amorphous SiO2 with 4.1 OH/nm², reaction OH* + BuNH2 → C4H10N* + H2O (BuNH2 = butylamine), 1.45 nm² surface unit cell by rev-vdW-DF2//r2SCAN+rVV10 (remark: r2SCAN+rVV10 missed its lab check on barriers; a lower path may exist; one patch of a glass that a learned potential made; the slab has a lower form) → activation barrier from the adsorbed state 1.64 eV, transition-state level, with the zero of energy at the separated reactants 0.36 eV